ordered MoSe0.75Te1.25 in Pm was studied in r²SCAN+rVV10, where its lattice constant a equals 5.971 Å, its lattice constant b equals 3.452 Å and its lattice constant c equals 14.02 Å.
AgSnBi(100) in I4mm (8.4 Å film) was studied in r²SCAN, where its work function equals 4.15 eV.
Hg replacing Al in Mn2CoAl in F-43m (1 in 8) was studied in r²SCAN+rVV10 (remark: doubtful: the run may have ended in a false, metastable or unconverged electronic or spin state), where its substitution energy equals 1.86 eV.
Al replacing Ga (5-fold site) in SrAu2Ga2 in Cmme (1 in 12) was studied in PBEsol, where its substitution energy equals -0.16 eV.